Calculated properties

| Crystal | Case | Theory | Remark | Result |
|---|---|---|---|---|
| InGaZnO₄ (amorphous, quench rate = 270 K/ps) | O atom (bonded to 1 In, 1 Ga and 2 Zn; 1.76 Å from the defect) at an O vacancy (charge +2; the missing O was bonded to 1 In, 1 Ga and 1 Zn; nearest metals Zn at 1.7 Å, In at 2.1 Å, Ga at 2.9 Å, Zn at 3.2 Å and Zn at 3.5 Å) | DFT (r2SCAN) | not checked against measurements; a learned potential made the glass; includes a lasting rearrangement of the glass; without the cell's charged background, about 0.2 eV higher per unit of positive charge; with the core hole its sign may differ | initial-state O 1s binding-energy shift (relative to its element's mean in the defect-free film) 0.29 eV; initial-state O 1s binding-energy shift (relative to the same atom without the defect) 0.10 eV |
| amorphous In-Ga-Zn oxide (In:Ga:Zn = 2:1:1) | O atom (bonded to 2 In and 2 Zn at 1.98 to 2.23 Å), defect-free, quenched sample 2 | LAK on r²SCAN geometries | such values missed their lab check; a learned potential made the glass | quadrupole coupling C_Q of ¹⁷O -1.78 MHz |
| NH₃-induced splitting of the Si–N bond in a water-solvated silicon nitride cluster (Si(OH)₃-NHSiH₃) | 3 additional explicit water molecules, 1 M etchant, associative pathway, not the lowest path found | r²SCAN-D4/SMD//B3LYP-D4 | this method missed its lab check; ωB97M-V's Si-N barriers are far below those from measured etch rates | Gibbs energy barrier at 25 °C (largest rise from the reactants or any minimum reached first) 77.1 kJ/mol |
| 4H-SiC | interstitial Au (Auᵢ), lowest-energy state along the hop path | DFT (r2SCAN) | a rival form or path lies close; not checked against measurements | lowest principal value of the elastic dipole (positive if it expands the crystal) (charge +1, Fermi level at the valence band top) 21.7 eV; middle principal value of the elastic dipole (positive if it expands the crystal) (charge +1, Fermi level at the valence band top) 30.4 eV; highest principal value of the elastic dipole (positive if it expands the crystal) (charge +1, Fermi level at the valence band top) 40.4 eV |
| the aqueous cleavage of the Si-O bond of SiH3-OH by F⁻ | 3 further explicit waters, etchant at 1 mol/L, associative path | LC-ωPBE-D3(BJ)/SMD//B3LYP-D4 | this method missed its lab check; the change with temperature is unreliable; rough, as its top isn't a saddle | log10 of the Eyring rate per bond in s⁻¹ (80 °C, 1 mol/L of etchant) -1.2 |
| wurtzite ZnO | substitutional Pt on the Zn site (Pt_Zn) | DFT (r2SCAN) | this charge state isn't settled | Bader charge of the Pt atom (defect charge +2) 1.41 e; Bader charge of the Pt atom (defect charge +1) 1.14 e |
| hydroxylated (0001) surface of α-Al₂O₃ with a bridging OH density of 15.3 nm⁻² | reaction O-H* + SiH2(NEt2)2 → O-SiH2(NEt2)* + HNEt2 (first ligand exchange), A = 1.37 nm² per surface cell | HSE06-D3(BJ)//r²SCAN+rVV10 | r2SCAN+rVV10 missed its lab check on barriers | activation barrier (from the adsorbed state) 0.59 eV; transition-state energy (relative to the separated reactants) -0.31 eV; reverse barrier (from the adsorbed products) 1.20 eV; overall barrier (largest rise from any state to a later one, desorption included) 0.63 eV |
| isolated system of one neutral silicon atom and one neutral nickel atom | lowest state found, head-on (180° c.m. scattering), c.m. energies | scalar-relativistic CCSD(T) | not checked against measurements | distance of closest approach (at 3000 eV) 0.3039 Å |